{"compound": "orthorhombic hafnium ruthenium silicide (HfRuSi)", "space_group": "Pnma", "system": "(010) surface, 8.1 Å thick layer", "method": "mBEEF", "DOS within ~0.2 eV of E_F [states/eV per atom]": 0.682}
{"compound": "orthorhombic cobalt chromium iron oxide (CoCrFeO4)", "space_group": "Imma", "system": "neutral O self-interstitial (O(i)), simulation box of 28 atoms", "method": "hybrid DFT (HSE06)", "remark": "not the ground state", "DOS within ~0.4 eV of E_F [states/eV per atom]": 0.000, "M_tot per cell [μ_B]": 44, "largest local magnetic moment (spin contribution) [μ_B]": 4.027}
{"compound": "Mn5Fe2", "space_group": "C2/c", "method": "TM", "remark": "doubtful: it includes the strain energy of another functional's geometry", "enthalpy of formation [eV/atom]": 0.08}
{"compound": "tetragonal V-Pt compound VPt4", "space_group": "I4/m", "system": "(110) surface, 8.7 Å thick layer", "method": "rMS-RPBEl", "work function Φ [eV]": 4.92}
{"compound": "trigonal rubidium sodium platinum fluoride (RbNaPtF6)", "space_group": "P312", "system": "neutral interstitial H atom (H(i)), simulation box of 27 atoms", "method": "DFT (PBEsol)", "M_tot per cell [μ_B]": 1, "largest local magnetic moment (spin contribution) [μ_B]": 0.408}
{"compound": "monoclinic NaHClBr", "space_group": "Cm", "system": "(010) surface, 4.4 Å thick layer", "method": "DFT (PBEsol)", "ionization potential [eV]": 7.28}
{"compound": "trigonal rubidium chromium selenide (RbCrSe2)", "space_group": "P-3m1", "method": "DFT (LDA)", "conduction-band effective mass [m₀]": 0.41}
{"compound": "orthorhombic iron dinitride", "space_group": "Pnnm", "system": "Ni substitutional on Fe (Ni(Fe)), 1/8 substitution", "method": "BLYP", "remark": "doubtful: it includes the strain energy of another functional's geometry", "substitutional energy [eV]": 0.35}
{"compound": "Zr4BN2", "space_group": "P21/m", "system": "As substituting for N, 1 in 8", "method": "hybrid DFT (HSE06)", "DOS within ~0.4 eV of E_F [states/eV per atom]": 0.313}
{"compound": "monoclinic barium palladium germanide (Ba3Pd2Ge4)", "space_group": "C2/m", "system": "(110) surface, 7.9 Å thick layer", "method": "DFT (PBEsol)", "specific surface energy [J m⁻²]": 0.81}
{"compound": "triclinic H2CuSeO5", "space_group": "P-1", "method": "PBEsol+D3(BJ)", "remark": "doubtful: the run may have ended in a false, metastable or unconverged electronic or spin state", "largest local magnetic moment (spin contribution) [μ_B]": 0.002}
{"compound": "tetragonal Co-Cu-Ga compound Co4CuGa5", "space_group": "P4/mmm", "system": "(110) surface, 4.0 Å thick layer", "method": "DFT (PBEsol)", "DOS within ~0.2 eV of E_F [states/eV per atom]": 1.388, "largest local magnetic moment (spin contribution) [μ_B]": 0.909}
{"compound": "RhPd", "system": "(11-20) film, about 10 Å thick, with Pt for the outermost Pd", "method": "DFT (r2SCAN)", "work function Φ [eV]": 5.08}
{"compound": "monoclinic ordered In0.6Al0.4P", "space_group": "Cm", "method": "DFT (r2SCAN)", "atomic volume [Å^3/atom]": 23.5}
{"compound": "monoclinic Co-Pt-Ni compound CoPt3Ni4", "space_group": "Cm", "method": "DFT (PBEsol)", "DOS within ~0.4 eV of E_F [states/eV per atom]": 1.351, "electron spin polarization in an energy window around E_F [%]": -48.89, "largest local magnetic moment (spin contribution) [μ_B]": 1.896}
{"compound": "orthorhombic zirconium cobalt germanide (ZrCoGe)", "space_group": "Pnma", "system": "(010) surface, 9.7 Å thick layer", "method": "r2SCAN+rVV10", "theoretical band gap [eV]": 0.00}
{"compound": "rhombohedral cadmium rhodium fluoride (CdRhF6)", "space_group": "R-3", "method": "DFT (PBEsol)", "DOS within ~0.4 eV of E_F [states/eV per atom]": 0.617, "electron spin polarization in an energy window around E_F [%]": -59.43, "largest local magnetic moment (spin contribution) [μ_B]": 0.580}
{"compound": "SnGeSe4", "space_group": "P21/m", "system": "sheet, 1 layer", "method": "r2SCAN+D3(BJ)", "theoretical band gap [eV]": 0.48}
{"compound": "rhombohedral yttrium scandium indium nitride (Y2Sc2In3N7)", "space_group": "R3m", "method": "DFT (r2SCAN)", "unit cell dimension a [Å]": 3.329, "cell parameter along the c axis [Å]": 56.14}
{"compound": "monoclinic sodium indium sulfide (Na5InS4)", "space_group": "P21/m", "system": "Zn substitutional on In (Zn(In)), 1/4 substitution", "method": "DFT (r2SCAN)", "unit cell dimension a [Å]": 6.669, "lattice parameter b [Å]": 8.781, "cell parameter along the c axis [Å]": 7.805, "⟨d⟩ from the doped site to its 4 NNs [Å]": 2.379, "relative variation of the volume per atom [%]": -1.525}
{"compound": "hexagonal cerium silver germanide (CeAgGe)", "space_group": "P63mc", "method": "PBEsol+D3(BJ)", "remark": "doubtful: it includes the strain energy of another functional's geometry", "enthalpy of formation [eV/atom]": -0.45}
{"compound": "Ca2Rh3As", "space_group": "R-3m", "system": "Ni substituting for Rh, 1 in 12", "method": "DFT (r2SCAN)", "unit cell dimension a [Å]": 5.505, "cell parameter along the c axis [Å]": 11.94, "⟨d⟩ from the doped site to its 12 NNs [Å]": 2.857, "relative variation of the volume per atom [%]": -0.851}
{"compound": "cubic scandium indium oxide (Sc6In2O)", "space_group": "Fm-3m", "system": "(111) surface, 10.3 Å thick layer", "method": "DFT (PBEsol)", "work function Φ [eV]": 3.90}
{"compound": "hexagonal Ba-Sr-Al-Sn compound Ba2Sr3Al5Sn", "space_group": "P-6m2", "system": "Ga substitutional on Al (Ga(Al)) (3-fold site), 1/20 substitution", "method": "r2SCAN+SOC", "remark": "doubtful", "DOS within ~0.4 eV of E_F [states/eV per atom]": 0.322}